Formula; Space group; Theory; Bulk modulus [GPa]
L10 VPt; -; GGA-PBE; 244
Cs2CuHgCl6; P42/mnm; r²SCAN+rVV10; 22
LaNi2B2C; I4/mmm; r²SCAN; 174
AgSbTe; Pnma; r²SCAN+rVV10; 41
Mg2In3; P4/m; r²SCAN; 46
Ra2HfWO6; P4/mbm; r²SCAN+U; 170
Hg2SnSe4; I-42m; r²SCAN+rVV10; 30
BaSiO3; P212121; r²SCAN; 61